At the r2SCAN level, H_i in Ag (No. 225) (ground-state configuration, H adjacent to 6 Ag) shows a nearest H–Ag separation of 2.10 Å and a H offset from the nearest ideal Ag position of 2.05 Å.